{"compound": "interstitial O at the (10-11) twin boundary in WC-type TaN", "system": "one solute atom per 0.90 nm²", "method": "RPBE", "remark": "not checked against measurements", "energy of the solute at its most stable segregation site minus that at an interstitial site in bulk TaN [eV]": -2.91}